First-principles data

* tetragonal AlRh2W (P4/mmm), +1% biaxial strain in the (100) plane: GGA-PBEsol calculated band gap 0.0 eV